DFT results

Crystal, Space group, Functional, Remark, B0 [GPa]
monoclinic Au2Ge2BiSb, Pm, DFT-PBEsol, -, 73
monoclinic ordered Sn0.25Si0.75O2, C2/m, DFT-r2SCAN, -, 283
MgThBr6, C2/m, PET-MAD-S 1.6+D3(BJ) (machine-learned potential), -, 16
orthorhombic SrMg3S4, Cmmm, MACE-MPA-0 (machine-learned potential), -, 66
tetragonal Zr3ScFe2Pd2, I4mm, PET-OMat-S (machine-learned potential), doubtful: it relaxed to a cell whose proportions differ from the given one's by over 8%, 123
HfSeH2, R3m, vdW-DF-cx, -, 118
tetragonal ordered MnAl0.75In0.25, I4/mmm, MACE-MPA-0 (machine-learned potential), doubtful: it relaxed to a cell whose proportions differ from the given one's by over 8%, 130
rhombohedral CaSb2HfO6, R3, MACE-MPA-0 (machine-learned potential), -, 48
CaYS2, P4/mmm, PET-OMAD-S (machine-learned potential), -, 79
tetragonal CuIn2PS2, I-4m2, DFT-PBEsol, -, 72
cubic SnPb3Te4, Pm-3m, DFT (LDA), -, 50
trigonal Pd3AuInSn, P3m1, DFT-PBEsol, -, 155
Rb2BeO2, Ibam, DFT-HSE06, -, 23
cubic La3CAs, Pm-3m, PET-MAD-S 1.6 (machine-learned potential), -, 68
orthorhombic ordered LaTa0.5Nb1.5Co2, C222, DFT-PBEsol, -, 126
orthorhombic Fe3CoNi, Cmcm, DFT-r2SCAN, -, 192